Computed values

Ti-doped antipolar orthorhombic Pbca Hf0.5Zr0.5O2 with 12.5% of the cation sites occupied by Ti, polar-phase (001) in-plane lattice, ε_∥ = 0%, this phase in its lowest-energy epitaxial orientation, single quasirandom Hf14Zr14Ti4O64 supercell by r2SCAN+rVV10 -> mean Bader charge of Ti 2.36 e, mean Bader charge of Hf 2.73 e, mean Bader charge of Zr 2.69 e, mean Bader charge of O -1.33 e